Calculated properties

[r²SCAN+rVV10] UAuBa2S5 [Cmc21, No. 36]: shortest Au–S bond length = 2.39 Å, shortest U–S bond length = 2.59 Å, shortest Ba–S bond length = 3.04 Å
[r²SCAN+rVV10] Zn4(C2O4)(PO4)2·2H2O [P21/c, No. 14]: shortest H–O bond length = 0.98 Å, shortest C–O bond length = 1.25 Å, shortest P–O bond length = 1.54 Å, shortest Zn–O bond length = 1.94 Å
[DFT-r2SCAN] Rh4LaBa2Sb3 [P-4m2, No. 115]: shortest Rh–Sb bond length = 2.67 Å, shortest La–Rh bond length = 2.79 Å, shortest Ba–Rh bond length = 3.50 Å
[r²SCAN+rVV10] AuPdTe4 [P2/m, No. 10]: shortest Pd–Te bond length = 2.73 Å, shortest Au–Te bond length = 2.74 Å
[r²SCAN+U] RuCoSr3O6 [C2/c, No. 15]: shortest Ru–O bond length = 1.95 Å, shortest Co–O bond length = 2.09 Å, shortest Sr–O bond length = 2.46 Å
[DFT-r2SCAN] Hf3Fe8Ge [R3m]: nearest-neighbour Fe–Fe distance = 2.44 Å, shortest Fe–Ge bond length = 2.81 Å, shortest Hf–Fe bond length = 2.83 Å
[r²SCAN+rVV10] RbK2Sn2Br7 [Imm2]: shortest Sn–Br bond length = 2.67 Å, shortest K–Br bond length = 3.04 Å, shortest Rb–Br bond length = 3.72 Å
[DFT-r2SCAN] Mg4(CN2)N2 [Pnma]: shortest C–N bond length = 1.22 Å, shortest Mg–N bond length = 2.06 Å